First-principles data

amorphous InGaZnO4 (cooled at 270 K/ps), O atom (neighbours Ga at 1.86 Å (which has 5 O), Ga at 1.86 Å (3 O), Ga at 2.16 Å (5 O); 3.13 Å from the defect) at an O vacancy (charge 0; the missing O was bonded to 1 In and 2 Ga; nearest metals Ga at 1.4 Å, Ga at 1.5 Å, In at 2.3 Å, In at 3.3 Å and In at 3.7 Å) by r2SCAN with half a core hole (remark: such values missed their lab check; a learned potential made the glass; includes a lasting rearrangement of the glass) -> defect-induced shift of the same atom's O K-edge onset -0.24 eV, O K-edge XAS centroid shift vs. the same atom in the defect-free structure 0.05 eV
the reaction Ta(NH2)(Cp)* → TaCp(NH)* + H* on N-terminated ε-TaN(10-11) by harmonic transition-state theory on RPBE//rev-vdW-DF2 (remark: the barrier may be too low, as DFT didn't follow the whole path) -> base-10 logarithm of the forward reaction rate constant in s⁻¹ at 200 °C 9.3, base-10 logarithm of the forward reaction rate constant in s⁻¹ at 300 °C 9.9, base-10 logarithm of the forward reaction rate constant in s⁻¹ at 400 °C 10.4, 300 °C reverse rate constant per site at unit coverages, log10(k/s⁻¹) 0.0
a-GeSe2, one CH4 molecule, at one cell's bottleneck, in a ring of 10 Ge and 10 Se atoms, centred 2.56 Å from the nearest atom of the undisturbed glass, closest contact H to Se 2.61 Å, at the transition state by r2SCAN+rVV10 (remark: a learned potential made the glass) -> highest harmonic eigenfrequency of the guest with the glass immobilised 3150 1/cm, 2nd highest harmonic eigenfrequency of the guest with the glass immobilised 3130 1/cm, 3rd highest harmonic vibrational wavenumber of the guest in the rigid glass 3120 1/cm, guest harm. vib. freq. (4th highest, glass fixed) 2990 1/cm, guest harm. vib. freq. (5th highest, glass fixed) 1540 1/cm, guest harm. vib. freq. (6th highest, glass fixed) 1530 1/cm
MgZnSe2 [P-4m2], Ge on Zn's site, an ordered alloy by r2SCAN+rVV10 with HSE06 band edges (remark: the host's gap may be too narrow) -> ε(+1/+2) − Ev 1.10 eV, Ec − ε(+1/+2) 1.84 eV, ε(0/+1) − Ev 1.43 eV, Ec − ε(0/+1) 1.52 eV
hydroxylated hexagonal (wurtzite) ZnO(10-10) with terminal OH at 3.0, bridging OH at 3.0 and H2O at 3.0 per nm², Ga atom (in C2H6Ga; bonded to 2 C, and to 2 O of the surface) of the adsorbed product of the step O-H* + GaMe3 → O-GaMe2* + CH4, coverage 0.75 per nm² by PBEsol ΔSCF on r2SCAN+rVV10 geometries (remark: its lab check passed, but had no case like this; its calibration, in a metal, may not carry over; the product may have lower forms) -> EB(Ga 2p3/2) (adsorbate-free surface E_vac = 0, calibrated to one experimental line) 1121.56 eV
layered hexagonal (held flat) AlN with Mg on 12.5% of the cation sites and Zr on 12.5% of the cation sites, with the dopants filling adjacent basal planes in turn, stress-free, Al36Mg6Zr6N48 cell by r2SCAN+rVV10 (remark: not checked against measurements) -> unit-cell parameter a 3.415 Å, c-axis lattice parameter 4.210 Å
short-circuited Ir(110)/ZrO2(100)/Ir(110) capacitor with a tetragonal (P42/nmc) film, 8 cation planes thick, clamped to the polar phase's lattice, pseudocubic indices, fourfold axis in the plane along the polar phase's long axis, fcc Ir strained to fit the film, abrupt single-domain model by PBEsol with a finer k-mesh on r2SCAN+rVV10 geometries (remark: the same calculation in HSE06 missed its lab check) -> electron barrier height averaged over both interfaces 1.59 eV, p-type SBH (average of both contacts) 2.45 eV
fourth intermediate in the aqueous cleavage of the Si-N bond of Si(NH2)2(OH)-N(SiH3)2 (a cluster model of silicon nitride) by F⁻ with NH4⁺, 3 further explicit waters, etchant at 1 mol/L, its parts already together, associative path; at this point: adduct by B3LYP-D4/C-PCM -> internuclear distance of the scissile Si–N bond to the leaving group 2.076 Å, new Si–F bond length 1.731 Å, angle between the newly formed bond and the leaving-group bond 88 deg
t-phase Hf0.5Zr0.5O2 (space group P42/nmc) with 9.38 cation% Sc and 9.38 cation% V, stress-free, one quasi-random Hf13Zr13Sc3V3O64 cell by r2SCAN+rVV10 (remark: not checked against measurements; the tetragonal cell is distorted, and is tetragonal only on average) -> K_VRH 180 GPa, Hill average of the shear modulus, μH 37 GPa
β-Si3N4(0001) with 6.0 NH2 and 6.0 NH per nm², then modified (NH2 replaced by F: 0.7 per nm²), recoil ejection of SiF from the surface, kick along the outward normal to the group SiF as a whole, which has 3 Si-N bonds to the surface and whose Si lies 2.32 Å below the highest atom, 1.50 nm² cell at 0 K by r2SCAN molecular dynamics (remark: not checked against measurements) -> estimated outward kinetic energy of the ejected SiF after a recoil of 21.81 eV 0.31 eV, estimated outward kinetic energy of the ejected SiF after a recoil of 23.41 eV 3.29 eV
gaseous COBr2, name: carbonyl bromide by binary-encounter-Bethe (BEB) theory on G0W0 levels//ωB97X-D3(BJ) (remark: not checked against measurements) -> electron-impact TICS at 100 eV 10.6 Å², electron-impact TICS at 200 eV 8.28 Å², electron-impact TICS at 500 eV 4.81 Å², electron-impact TICS at 1000 eV 2.90 Å²
hydroxylated hexagonal La2O3(0001), with 10.0 OH per nm², surface O atom (bonded to 2 La, and to Zr of the adsorbate; 0.1 Å below the adsorbate-free surface's top heavy atom; one of 2 alike) beside the adsorbed product of the step O-H* + O-Zr(NMe2)3* → (O)2Zr(NMe2)2* + HNMe2 (earlier: Zr(NMe2)4 binds at O-H and loses NMe2 as HNMe2), coverage 0.83 per nm² by HSE06 ΔSCF on r2SCAN+rVV10 geometries (remark: its lab check passed, but had no case like this; one of several forms of this termination; the surface is metastable, as it has a lower form; the product may have lower forms; a little less sure, as it converged slowly) -> EB(O 1s) (adsorbate-free surface E_vac = 0, calibrated to one experimental line) 532.40 eV
layer of F adatoms on the Al-terminated (10-11) surface of Ni2Al3, 1.21 nm² cell by optB88-vdW//rev-vdW-DF2 (remark: not checked against measurements; the surface itself rearranges; may be far too high, as forms that rebuild the surface were set aside) -> average formation energy per adsorbate with respect to F2 gas, 19.0 adsorbates/nm² -4.50 eV, average formation energy per adsorbate with respect to F2 gas, 19.9 adsorbates/nm² -4.45 eV
H2O2 adsorbate on a fluorinated anatase TiO2(101) slab with 5.2 nm⁻² terminal F and 5.2 nm⁻² bridging F, coverage 0.86 per nm², intact by r2SCAN+rVV10 (remark: not checked against measurements) -> binding energy to the surface (negative if bound) -0.44 eV
amorphous SiO2 with 4.1 OH per nm², band of the antisymmetric Si-O stretch of OH bonded to Si (mixed with the bend of OH bonded to Si; one mode per cell) at the reacting site before the step O-H* + SiMe3Cl → O-SiMe3* + HCl, 1.5 nm² cell by r2SCAN+rVV10 (remark: one small patch, and a learned potential made the glass) -> average bond length for the stretching mode 1.611 Å, Cartesian IFC between the bonded atoms in the bond direction 28.9 eV/Å², fraction of the band's vibrational character from the assigned motion 64 %
N dangling bond back-bonded to two Si with H added, near the interface of Si3N4 with the polar faces of GaN, 3.4 Å into the amorphous Si3N4 from interface 2, the N face, (000-1), of GaN against Si3N4 by HSE (remark: one site in one model; a lower structure may be missing; not checked against measurements) -> H removal energy referenced to the free atom at EF = (Ec + Ev)/2 of GaN (positive if bound) 4.42 eV, BE w.r.t. free H atom (positive = bound, EF at GaN CB edge) 2.91 eV